First-principles data

With r2SCAN, we obtain for monoclinic SnIrS (space group P2_1/c) a mean Bader charge (Sn) of 0.98 e, a mean Bader charge (Ir) of -0.35 e and a mean Bader charge (S) of -0.63 e.